{"compound": "Li3Ce2MnS6", "space_group": "C2/m", "method": "r2SCAN meta-GGA", "centre of gravity of the occupied S 3p states with respect to the Fermi energy [eV]": -2.72}
{"compound": "AgSbTeSe", "space_group": "Cm", "method": "r2SCAN+rVV10", "centre of gravity of the occupied Te 5s states with respect to the Fermi energy [eV]": -11.66, "5p orbital population per Te atom (occupied states)": 4.3, "centre of gravity of the occupied Te 5p states with respect to the Fermi energy [eV]": -3.29, "4p orbital population per Se atom (occupied states)": 4.7, "centre of gravity of the occupied Se 4p states with respect to the Fermi energy [eV]": -2.84}